Simulation summary

amorphous HfSiO4, reaction Si-O + H2S → Si-SH + H-O of one molecule with one Si-O bond, at one 1.65 Å bond picked as typical, with the attacked Si bonded to 4 O, and the leaving O to 1 Si and 2 Hf at angles of 95° and 127° to the bond; r2SCAN on r2SCAN+rVV10 geometries (remark: the same calculation in r2SCAN+rVV10 missed its lab check on reaction energies; a learned potential made the glass; other bonds change too; the search is unsure in glasses with a metal; the molecule splits at another bond first); reaction energy (from the free gas and the empty glass, negative if favourable): 2.15 eV
CMo (P-6m2), Pd diffusion by exchange with a vacancy, C-site substitutional–vacancy pair, vacancy also on the C site; RPBE on r2SCAN geometries (remark: the same calculation in r2SCAN missed its lab check; an upper bound); activation energy of diffusion at a fixed vacancy concentration: 1.94 eV
CH2CHCH2/Si-terminated NiSi2(111) with an Ni precoverage of 15.6 nm⁻², periodic surface cell of 1.15 square nanometres; RPBE//rev-vdW-DF2 (remark: the same calculation in rev-vdW-DF2 missed its lab check on clean surfaces); formation energy (against CH4(g) and H2(g)): 3.45 eV; change in adsorption energy from the clean surface (positive if weaker): 0.28 eV
single Au adatom on W(110)-(2×1)-O with 0.5 ML of O in threefold hollow sites, no reaction with the surface; RPBE (remark: the same calculation in r2SCAN+rVV10 missed its lab check); binding energy against the free atom (positive if bound): 2.38 eV
GaAl3P4 (P-43m), Nb on Al's site, an ordered alloy; DD-RSH-CAM; emission width at 300 K (electron capture at charge +1): 0.25 eV
substitutional V on the Ta site in amorphous Ta4N, mean value over the sites sampled; RPBE on r2SCAN geometries (remark: not checked against measurements; a learned potential made the glass; sites were chosen for an easy hop of the host's atom); binding energy to a neighbouring Ta vacancy (positive if they attract): -0.23 eV; barrier to hop into a neighbouring Ta vacancy: 0.84 eV; activation energy of the vacancy hop relative to Ta's own (barrier difference less binding): 0.32 eV
α-quartz O2Si (P3221), interstitial Li paired with a Hf dopant on a Si site, charge 0, spin 1/2, about C2 symmetry, nucleus: O with 2 Si at 1.61 Å, 3.43 Å from the atom with the most spin, mean of 2 alike; HSE (remark: this charge is never the stable one); principal ¹⁷O hyperfine value (smallest in size): -21.6 MHz; principal ¹⁷O hyperfine value (middle in size): -21.7 MHz; principal ¹⁷O hyperfine value (largest in size): -25.1 MHz; core-polarization part of the isotropic ¹⁷O hyperfine coupling: 0.33 MHz
amorphous InGaO_x (In/Ga = 1/2), O atom (neighbours In at 2.11 Å (which has 5 O), Ga at 2.14 Å (5 O), In at 2.18 Å (6 O), In at 2.19 Å (5 O)), sample 5, generated by quenching, no defect introduced, smeared by 1 eV, energy axis anchored to the peak position measured for ZnO; LAK with a full core hole on r2SCAN geometries (remark: such values missed their lab check; a learned potential made the glass); onset of the O K-edge absorption (where the cross-section reaches 0.25 Mb): 531.82 eV; centroid of the O K-edge absorption (over 528 to 548 eV): 538.28 eV; peak energy of the O K-edge absorption (1st of 4 peaks): 533.1 eV; peak energy of the O K-edge absorption (2nd of 4 peaks): 537.0 eV; peak energy of the O K-edge absorption (3rd of 4 peaks): 539.2 eV; peak energy of the O K-edge absorption (4th of 4 peaks): 545.7 eV
formation of HCO* and OH* from HCOOH* on iridium (111) precovered with CO at an areal density of 7.8 × 10¹⁴ cm⁻², periodic surface cell of 1.03 square nanometres; harmonic transition-state theory on RPBE//rev-vdW-DF2 (remark: the layer rearranges into a higher form than its reference, and a lower one may exist); log10 of the backward rate constant in s⁻¹ (300 °C, per site at unit coverages): 9.7
B diffusion along the coincidence interface of Rh(111) with Al-terminated α-Al2O3(0001), matched at 3:1 surface cells, rotated by 30°, Al2O3 strained by -2.2% and -2.2%; RPBE (remark: the same calculation in r2SCAN missed its lab check; an idealized interface; the cell's two interfaces act on each other across the thin layer); energy of the substitutional B above the most stable state of B there: 1.05 eV; energy of the interstitial B above the most stable state of B there: 0.00 eV
TiN(111)–Hf0.5Zr0.5O2–TiN(111) sandwich structure with Hf0.5Zr0.5O2 in the orthorhombic phase, Ti atom (bonded to 1 O at 2.01 Å and 6 N at 2.17 to 2.24 Å; bonded to the added O; 2.5 Å into the electrode from the electrode's outer plane that the polarization points away from) at interstitial O (2.6 Å into the electrode from the electrode's outer plane that the polarization points towards) in a stack; r2SCAN ΔSCF (remark: atoms' shifts narrowly missed their lab check; one small model of the interface; a lower structure may be missing; the stack's own moments are left out); core-level Ti 2p binding-energy shift (relative to the same atom without the defect): 0.33 eV
CaF2 (Fm-3m), interstitial H, N↑ − N↓ equivalent to 1 μB at q = 0 and 0 μB at q = -1; DD-r2SCAN (remark: one charge is never the lowest (negative U); such values missed their lab check); relaxation energy (charge 0, from the geometry of charge -1): 2.23 eV; Huang Rhys factor (charge 0, from the geometry of charge -1): 49; effective phonon energy (charge 0, along the 0/-1 configuration coordinate): 42 meV; relaxation energy (charge -1, from the geometry of charge 0): 2.23 eV; Huang Rhys factor (charge -1, from the geometry of charge 0): 48; effective phonon energy (charge -1, along the 0/-1 configuration coordinate): 43 meV
Mo(NH2)Cl4 + NH3 → Mo(NH2)2Cl3 + HCl (gas-phase protonolysis); ωB97M-V//ωB97X-D3(BJ); Eckart tunneling factor at the highest transition state (100 °C): 1; Eckart tunneling factor at the highest transition state (200 °C): 1; Eckart tunneling factor at the highest transition state (300 °C): 1; Eckart tunneling factor at the highest transition state (400 °C): 1
amorphous InZnO_x (In/Zn = 1/3), In atom (bonded to 6 O at 2.11 to 2.55 Å), quenched structure 7, no defects; r2SCAN with semicore states (remark: such values missed their lab check, which had only other elements; a learned potential made the glass); quadrupole coupling C_Q of ¹¹⁵In: 332 MHz
amorphous GaZnO_x (Ga/Zn = 1/2), O atom (bonded to 2 Ga and 1 Zn; 2.67 Å from the defect) at interstitial H (charge -1; as a hydroxyl; nearest metals Zn at 2.4 Å, Zn at 2.4 Å, Zn at 2.7 Å, Zn at 2.9 Å and Ga at 3.3 Å); r²SCAN (remark: not checked against measurements; a learned potential made the glass; metals trap two of the electrons, and in HSE06 such forms are almost never as stable as charge +1; includes a lasting rearrangement of the glass; without the cell's charged background, about 0.2 eV higher per unit of positive charge; with the core hole its sign may differ); initial-state O 1s binding-energy shift (relative to its element's mean in the defect-free film): -0.10 eV; initial-state O 1s binding-energy shift (relative to the same atom without the defect): -0.13 eV
β-Ga2O3 (C2/m), Al on Ga's site next to Ti on Ga's site, charge +1, on the Ga site with 6 O at 1.94 to 2.07 Å, atom: O with 1 Ga at 1.88 Å, 1 Ti at 1.89 Å and 1 Al at 1.96 Å, 1.9 Å from the defect; r2SCAN ΔSCF (remark: such values missed their lab check); core-level O 1s binding-energy shift (relative to the same site in the perfect crystal): 0.74 eV; core-level O 1s binding-energy shift (relative to the mean over O's sites in the perfect crystal): 0.52 eV; initial-state part of the O 1s shift (relative to the same site in the perfect crystal): 0.90 eV; final-state (screening) part of the O 1s shift (relative to the same site in the perfect crystal): -0.16 eV
rutile SnO2 (P42/mnm), N on O's site next to Zn on Sn's site, in its lowest form at each charge; HSE (remark: the supercell may bias an open shell's anisotropy; not checked against measurements); change in formation energy at a hydrostatic volume change of -1.5% (charge +2, Fermi level at the valence band top): 115 meV; change in formation energy at a hydrostatic volume change of +1.5% (charge +2, Fermi level at the valence band top): -132 meV; change in formation energy at -2% biaxial strain in the (001) plane (charge +2, Fermi level at the valence band top): 166 meV; change in formation energy at +2% biaxial strain in the (001) plane (charge +2, Fermi level at the valence band top): -277 meV; change in formation energy at -1% strain under uniaxial stress along [100] in the most favourable orientation (charge +2, Fermi level at the valence band top): 4 meV; change in formation energy at +1% strain under uniaxial stress along [100] in the most favourable orientation (charge +2, Fermi level at the valence band top): -44 meV
Ga vacancy with added 3 H near the interface of SiO2 on the polar faces of GaN, depth 3.3 Å in the GaN, Ga-polar (0001) face against SiO2, interface 1; r²SCAN (remark: one site in one model; one charge is only metastable; the same calculation in HSE06 missed its lab check); transition level above valence band of GaN (+1/0): -0.13 eV
CH3CH2OH adsorbed on Rh(111) precovered with 3.0 PF3 per nm², 1.01 nm² cell; rev-vdW-DF2; shortest bond from adsorbate O to surface Rh: 2.24 Å; longest C-H bond length within the adsorbate: 1.11 Å; C-C bond length within the adsorbate: 1.51 Å; C-O bond length within the adsorbate: 1.47 Å; O-H bond length within the adsorbate: 0.98 Å
Si-C bond cleavage of the SiF3-CH2NH2 cluster by molecular HF in aqueous solution (pristine or plasma-exposed low-k film model), 3 extra explicit H2O, [etchant] = 1 M, associative pathway; ωB97M-V/SMD//B3LYP-D4 (remark: this method missed its lab check); gas-phase electronic part of the Gibbs energy barrier at 25 °C: 167.8 kJ/mol; continuum solvation part of the Gibbs energy barrier at 25 °C: -46.1 kJ/mol; zero-point part of the Gibbs energy barrier at 25 °C: -8.6 kJ/mol; thermal enthalpy part of the Gibbs energy barrier at 25 °C: -3.7 kJ/mol; entropic (-TΔS) part of the Gibbs energy barrier at 25 °C: 8.4 kJ/mol
NW (Pm-3m), Fe dopant on a W site; optB86b-vdW on r2SCAN geometries (remark: not checked against measurements); solution energy (against bulk Fe and bulk W): 1.70 eV
gaseous SbMe3, name: trimethylantimony; G0W0@ωB97X-D3(BJ)//ωB97X-D3(BJ) (remark: not checked against measurements); binding energy of occupied level 2 (counted from the highest, with levels of like energy grouped): 10.6 eV; binding energy of occupied level 3 (counted from the highest, with levels of like energy grouped): 13.8 eV; binding energy of occupied level 4 (counted from the highest, with levels of like energy grouped): 14.3 eV; binding energy of occupied level 5 (counted from the highest, with levels of like energy grouped): 14.6 eV; binding energy of occupied level 6 (counted from the highest, with levels of like energy grouped): 16.4 eV; binding energy of occupied level 7 (counted from the highest, with levels of like energy grouped): 21.9 eV
interstitial H in amorphous In-Sn-Zn oxide (In:Sn:Zn = 4:1:1), charge +1, as a hydroxyl whose O is bonded to Sn at 2.04 Å, In at 2.12 Å, with the next O 1.53 Å from H; r²SCAN (remark: a learned potential made the glass; this method's wavenumbers just missed their lab check); harmonic O-H stretch wavenumber: 2668 cm-1; O-H bond length: 1.017 Å; Bader charge of H: 0.64 e
monoclinic O2Zr, Bi dopant on a Zr site, charge 0, spin 1/2, about C1 symmetry, nucleus: Zr with 7 O at 2.05 to 2.28 Å, 3.95 Å from the atom with the most spin; HSE (remark: this charge is never the stable one; the isotropic part lacks core polarization); axial ⁹¹Zr hyperfine coupling b (A∥ = a + 2b): -1.34 MHz